Computed values

## Na2SrPb [Pnma]
r²SCAN results
net magnetization: 0.0 Bohr magnetons per atom

## Ta3SnH2 [Ama2]
r²SCAN results
net magnetization: 0.0 Bohr magnetons per atom

## Sn4As3 [R-3m]
r²SCAN results
net magnetization: 0.0 Bohr magnetons per atom

## HgHSO4 [P-1]
HSE06+D3 results
net magnetization: 0.0 Bohr magnetons per atom

## Li3TaO4 [I4/mmm]
r²SCAN results
net magnetization: 0.0 Bohr magnetons per atom

## Al5Sb2As3 [I-4m2]
r²SCAN results
net magnetization: 0.0 Bohr magnetons per atom

## Rb2Na3(CN2)2(N3) [Fmmm]
r²SCAN results
net magnetization: 0.0 Bohr magnetons per atom

## SnWO4 [Pnna]
r²SCAN results
net magnetization: 0.0 Bohr magnetons per atom

## CsZnH3 [Immm]
r2SCAN+rVV10 results
net magnetization: 0.0 Bohr magnetons per atom

## RbScSn2O6 [C2/m]
r2SCAN+rVV10 results
net magnetization: 0.0 Bohr magnetons per atom

## Sc2In6SnC [R-3m]
r²SCAN results
net magnetization: 0.0 Bohr magnetons per atom

## KGe5As5P2 [C2/m]
r2SCAN+rVV10 results
net magnetization: 0.0 Bohr magnetons per atom

## Sm3BiO7 [Amm2]
r²SCAN results
remark: 4f moments left out
net magnetization: 0.0 Bohr magnetons per atom

## Ba2H3Br [P-3m1]
r2SCAN+rVV10 results
net magnetization: 0.0 Bohr magnetons per atom

## Li2Sn5 [P4/mbm]
r2SCAN+rVV10 results
net magnetization: 0.0 Bohr magnetons per atom

## CsAsF4 [Cc]
r²SCAN results
net magnetization: 0.0 Bohr magnetons per atom